Computed values

CuBr, atomically thin sheet, constrained to the CuI lattice | LDA (VWN) | calculated minimum direct band gap: 1.427 eV
GeSi6C7 in R3m, constrained to the SnSi6C7 lattice | GFN1-xTB (tight binding) | calculated minimum direct band gap: 3.022 eV
α-LiH2N in I-4, -4.5% biaxial (110) strain at constant perpendicular cell length | HSE06@PBE | calculated minimum direct band gap: 5.379 eV
rhombohedral CsGeCl3 in R3m, biaxial ε_∥ = -0.75%, (0001) plane | GGA-PBE | calculated minimum direct band gap: 2.031 eV
ZrGeO4 in I41/a, +2.25% strain applied along the [001] axis | HSE06@PBE | calculated minimum direct band gap: 6.170 eV
wurtzite AlN, 3 GPa | GW (G0W0@PBEsol) | calculated minimum direct band gap: 5.739 eV; vs measured: AlN (2H, P63mc) at ambient pressure: band gap 6.2 eV (300 K)
karrooite (MgTi2O5), biaxial ε_∥ = +1.5%, (001) plane | vdW-DF2 | calculated minimum direct band gap: 2.699 eV; vs measured: unstrained MgTi2O5 (pseudobrookite, Cmcm): band gap 3.4 eV
LaLuCu2O4 in C2/m | GGA-PBEsol | calculated minimum direct band gap: 2.481 eV